Computed values

formula	theory	remark	result
Fm-3m Ir(111) on R-3m Bi4Se3(0001)	r2SCAN+rVV10	-	work of separation 1.72 J/m²; shortest distance across 2.70 Å; contact potential 1.13 eV
Ag2F(10-10) on a ZnSe(110) substrate	r2SCAN+rVV10 with HSE06 band edges	this method failed a lab check: a barrier's change between two metals on one substrate	electron barrier 1.43 eV; hole barrier 0.916 eV